First-principles data

Calculations on the reaction [C2H5O]* + Mo(CO)6 → [C2H5O]Mo(CO)5* + CO at a full inhibitor layer of ethanol (bound by EtOH → C2H5O* + ½ H2; 6.7 per nm²) on pristine TiN(100) (1.78 nm² cell) with r2SCAN+rVV10 (remark: not checked against measurements; from a constrained structure, not a true saddle) yield a ΔETS (vs. separated reactants) of 3.77 eV.

With transition-state theory on ωB97M-V//r2SCAN+rVV10, we obtain for the reaction Ru(PhEt)(Et-chd·H)* + H2 → Ru(Et-chd·H)(H2)* + PhEt (with further changes of bonds) on amorphous HfO₂ (6.7 OH/nm²) after the reaction O-H* + Ru(PhEt)(Et-chd) → O-Ru(PhEt)(Et-chd·H)* (1.19 nm² cell, gas at 10 Pa) (remark: not checked against measurements; a lower path may exist; one patch of a glass that a learned potential made; other bonds change too; the precursor's own reaction is doubtful; the saddle covers only part of the step; with estimated vibrations) a log10 of the net turnover frequency in s⁻¹ at 150 °C, neglecting competing reactions of -12.8, a log10 of the net turnover frequency in s⁻¹ at 250 °C, neglecting competing reactions of -9.8, a log10 of the net turnover frequency in s⁻¹ at 350 °C, neglecting competing reactions of -7.7 and a log10 of the net turnover frequency in s⁻¹ at 450 °C, neglecting competing reactions of -6.3.

With r2SCAN+rVV10, we obtain for the reaction O-H* + Ru(EtCp)2 → O-Ru(EtCp)* + EtCpH (Ru(EtCp)2 = bis(ethylcyclopentadienyl)ruthenium) at a full inhibitor layer of aniline (bound by aniline + OH* → C6H6N* + H2O; 4.3 per nm²), less one molecule per cell, on non-crystalline InGaZnO₄ with 6.9 surface OH groups per square nanometer (1.16 nm² cell) (remark: not checked against measurements; a spectator ligand has slipped on or left its metal; one patch of a glass that a learned potential made; the slab has a lower form) a reaction energy with the products still adsorbed, referenced to the separated reactants of 2.32 eV.

With r2SCAN+rVV10, we obtain for the reaction pyridine → C5H4N* + H* (by C-H scission, on the surface's metal atoms) on bare c-TaN(100) (distorted) (1.54 nm² cell) (remark: not checked against measurements; a structure isn't fully relaxed; its electronic state is in doubt; the ideal slab's distortion is peculiar to this cell) a ΔE, separated reactants → adsorbed products, annealed surface of -2.55 eV.

With rev-vdW-DF2//r2SCAN+rVV10, we obtain for the reaction RuCp2 → Ru(C5H5)* + C5H5* (RuCp2 = bis(cyclopentadienyl)ruthenium) on Ru(0001)-(1×1)-H with H in fcc sites (1.01 nm² cell) (remark: r2SCAN+rVV10 missed its lab check on barriers; the saddle covers only part of the step; the saddle may be that of another motion) a reaction barrier from the adsorbed state of 2.09 eV and a ΔETS (vs. separated reactants) of 1.57 eV.

With transition-state theory on rev-vdW-DF2//r2SCAN+rVV10, we obtain for trihydrido(trimethylamine)aluminium adsorbed on a full inhibitor layer of butanethiol (bound by BuSH → C4H9S* + ½ H2; 6.1 per nm²), less one molecule per cell, on clean (111) surface of copper (1.48 nm² cell, gas at 10 Pa) (remark: not checked against measurements; it binds more strongly between the inhibitors; rates may be too high at low temperature; with estimated vibrations) a log10 θeq of the intact molecule at 250 °C, neglecting reactions of -9.7.

With transition-state theory on HSE06-D3(BJ)//r2SCAN+rVV10, we obtain for the reaction O-H* + Ru(tmm)(CO)3 → O-Ru(CO)3(tmm·H)* (Ru(tmm)(CO)3 = tricarbonyl(trimethylenemethane)ruthenium) at a full inhibitor layer of 1,3-diisopropylimidazol-2-ylidene (bound by IiPr + H* → C9H17N2*; 0.7 per nm²) on methylated a-SiO₂ (SiOCH model) with 2.8 Si-CH₃ and 1.4 OH per nm² (1.45 nm² cell, gas at 10 Pa) (remark: not checked against measurements; one patch of a glass that a learned potential made; the product can fall back, so it assumes a further step that takes 1 s; the slab may have a lower form; with estimated vibrations) a log10 of the net turnover frequency in s⁻¹ at 150 °C, neglecting competing reactions of -28.6, a log10 of the net turnover frequency in s⁻¹ at 250 °C, neglecting competing reactions of -25.8 and a log10 of the net turnover frequency in s⁻¹ at 350 °C, neglecting competing reactions of -23.8.

Calculations on the reaction Si-H* + MoOCl4 → Si-Cl* + MoHOCl3 on (110)-oriented silicon terminated with one hydrogen per topmost surface atom (1.25 nm² cell) with optB88-vdW//r2SCAN+rVV10 (remark: r2SCAN+rVV10 missed its lab check on barriers; the path was followed in a higher electronic state) yield a ΔETS (vs. separated reactants) of 0.60 eV.

With optB88-vdW//r2SCAN+rVV10, we obtain for bis(ethylbenzene)molybdenum adsorbed on bare amorphous Al2O3 (1.11 nm² cell) (remark: not checked against measurements; crowded by its periodic images; includes a rearrangement of the surface; one patch of a glass that a learned potential made) a ΔE_ads for the molecularly adsorbed state (negative = stable) of -2.00 eV.

Calculations on H2O adsorbed on a full inhibitor layer of acetic acid (bound by AcOH + OH* → C2H3O2* + H2O; 4.1 per nm²) on Mo native oxide, modeled as a-MoO₃ with 4.1 OH/nm² (1.46 nm² cell, gas at 10 Pa) with transition-state theory on HSE06-D3(BJ)//r2SCAN+rVV10 (remark: r2SCAN+rVV10 missed its lab check on layers' densities and losses; one patch of a glass that a learned potential made) yield a log10 θeq of the intact molecule at 250 °C, neglecting reactions of -7.7.

With r2SCAN+rVV10, we obtain for the reaction [C8H17S]* + HfCl4 → Cl* + [C8H17S]HfCl3 at a full inhibitor layer of 1-octanethiol (bound by OctSH → C8H17S* + ½ H2; 6.1 per nm²) on clean (110) surface of tungsten (1.48 nm² cell) (remark: not checked against measurements; the top may be a constrained point on the way into the layer) a ΔETS (vs. separated reactants) of 4.78 eV.

With transition-state theory on r2SCAN+rVV10, we obtain for the reaction CCTBA → Co2(CO)5(C6H10)* + CO (CCTBA = dicobalt hexacarbonyl tert-butylacetylene) on a-Si₃N₄ with an areal density of 4.3 per nm² for NH₂ and 4.3 per nm² for NH (1.16 nm² cell, gas at 10 Pa) (remark: this method missed its lab check on sticking probabilities; a lower, reacted state exists; its edge-sharing tetrahedra may be unusually reactive; one patch of a glass that a learned potential made; the reference surface relaxed to a lower form; the slab has a lower form) a log10 of the rate constant of the reverse reaction in s⁻¹ at 250 °C of 7.1 and a base-10 logarithm of the reactive sticking coefficient, 250 °C of -10.0.

Calculations on an inhibitor layer of iodoethane (bound by EtI → C2H5* + I*) on clean (110) surface of molybdenum (1.54 nm² cell) with r2SCAN+rVV10 (remark: this method missed its lab check on layers' densities and losses) yield a ΔE per molecule added, θ = 0 → 0.7 nm⁻² of -3.95 eV.

With transition-state theory on rev-vdW-DF2//r2SCAN+rVV10, we obtain for the reaction O-H* + HfCl4 → O-HfCl3* + HCl at a full inhibitor layer of butanethiol (bound by BuSH + OH* → C4H9S* + H2O; 5.8 per nm²), less one molecule per cell, on hydroxylated hexagonal La2O3(0001), with 10.0 OH per nm² (1.20 nm² cell, gas at 10 Pa) (remark: not checked against measurements; from a constrained structure, not a true saddle; the slab has a lower form; the surface has many forms, and lower ones may exist; the true top may be higher; with estimated vibrations) an Arrhenius activation energy Ea with the adsorbed state as initial state, T = 250 °C of 0.68 eV, a log10 of the first-order rate constant for reaction of the adsorbed species, in s⁻¹, at 250 °C of 5.7 and a base-10 logarithm of the reactive sticking coefficient, 250 °C of -7.2.

Calculations on the reaction Si-H* + Ru(dmbd)(CO)3 → Si-Ru(CO)3(dmbd·H)* (Ru(dmbd)(CO)3 = tricarbonyl(2,3-dimethylbutadiene)ruthenium) on hydrogen-terminated 4H-SiC(0001) surface with one H bonded to each topmost Si (0.98 nm² cell, gas at 10 Pa) with transition-state theory on HSE06-D3(BJ)//r2SCAN+rVV10 (remark: r2SCAN+rVV10 missed its lab check on sticking probabilities; on the hexagonally stacked one of this polytype's two terraces; with estimated vibrations) yield a log10 of the first-order rate constant for reaction of the adsorbed species, in s⁻¹, at 250 °C of -6.2.